Compound  System  Theory  Remark  ¹⁷O C_Q [MHz]
a-InGaZnO$_4$ obtained at a quenching rate of 3 K ps⁻¹  O atom (bonded to 1 Ga and 2 Zn; 2.74 Å from the defect) at interstitial H (charge -1; as a hydroxyl; nearest metals Ga at 2.4 Å, Zn at 2.5 Å, Ga at 2.5 Å, Zn at 2.7 Å and Zn at 2.8 Å)  LAK on r2SCAN geometries  such values missed their lab check; a learned potential made the glass; it may ionize in a larger cell; metals trap two of the electrons, and in HSE06 such forms are almost never as stable as charge +1; includes a lasting rearrangement of the glass  4.53